DFT results

Compound & Symmetry & System & Method & Remark & Result \\
\hline
Al5CoNi3Pt & #139 & - & r²SCAN & - & net moment 0.17 μB per atom \\
Cu2MgY & #225 & - & PBEsol+U+SOC & - & density of states within about 0.2 eV of the Fermi level 0.800 states/eV per atom \\
AsAuCa & #187 & +2.4% uniaxial strain parallel to [1-100] & HSE & - & density of states within about 0.2 eV of the Fermi level 0.167 states/eV per atom; mean Fermi velocity 5.373 10⁵ m/s \\
Cu3In2 & #164 & - & BEEF-vdW & doubtful: it includes the strain energy of another functional's geometry & energy of formation 0.07 eV per atom \\
LiNbO2 & P63/mmc & -3% uniaxial strain along [1-100] & r²SCAN & - & mean electron mass 1.33 electron masses \\
IO6SrTl & #149 & - & HSE & - & density 6.215 g/cm³; mean distance to the nearest neighbour 1.991 Å; lattice constant a 5.507 Å; lattice constant c 5.238 Å; mean distance from the Sr site to its 6 nearest neighbours 2.562 Å \\
C2Pd2Pt & #5 & -4.5% (010) biaxial strain, out-of-plane dimension fixed & GGA-PBEsol & - & density of states within about 0.2 eV of the Fermi level 0.376 states/eV per atom; energy relative to the unstrained cell 82.27 meV/atom; mean in-plane stress, positive in tension -26.95 GPa \\
Bi2Cl8Hg3S2 & #12 & +1.6% isotropic strain within the (100) plane & r2SCAN+D3(BJ) & - & energy relative to the unstrained cell 1.781 meV/atom; mean in-plane stress, positive in tension 0.753 GPa \\
Al2BaO8V2 & #147 & lattice fixed to that of BaAl2Zr2O8 & revPBE0 & - & largest spin moment on one atom 0.953 μB \\
BiMgN4SbZn & #7 & - & r²SCAN & - & volume 14.8 Å³ per atom \\
C3Nb2Ta2Ti2 & #12 & +1.5% (001) biaxial strain, out-of-plane dimension fixed & r²SCAN & - & mean distance to the nearest neighbour 2.151 Å; shortest distance from Ta to its first shell of neighbours 2.165 Å; longest distance from Ta to its first shell of neighbours 2.202 Å \\
Li2NbS4V & #187 & - & GGA-PBEsol & - & lattice constant a 3.268 Å; lattice constant c 12.69 Å; density 4.045 g/cm³; mean distance to the nearest neighbour 2.440 Å \\